DFT results

cesium copper cobalt chloride CsCuCo₂Cl₈ (R3̄, No. 148) by r²SCAN+U+rVV10 -> magnetic moment 0.33 Bohr magnetons per atom
silver iron aluminum oxide Ag₂FeAlO₄ (P3̄m1, No. 164) by r²SCAN+U -> magnetic moment 0.00 Bohr magnetons per atom
manganese scandium tin telluride MnScSn₂Te₅ (Cmc2₁, No. 36) by r²SCAN+rVV10 -> magnetic moment 0.49 Bohr magnetons per atom
Ni2Rh5Pt (I4/mmm) by r2SCAN meta-GGA -> magnetic moment 0.63 Bohr magnetons per atom
Sc-Co-Sn compound Sc₃CoSn₃ (C2/m, No. 12) by r2SCAN meta-GGA -> magnetic moment 0.00 Bohr magnetons per atom
Pu-Rh-Hg compound PuRhHg (Cmcm, No. 63) by r2SCAN meta-GGA -> magnetic moment 0.00 Bohr magnetons per atom
Co3AuAl4 (P4/mmm) by r2SCAN meta-GGA -> magnetic moment 0.31 Bohr magnetons per atom
Ni-Pt-Cu-Ga compound NiPt₄CuGa₂ (P4/mmm, No. 123) by r2SCAN meta-GGA -> magnetic moment 0.00 Bohr magnetons per atom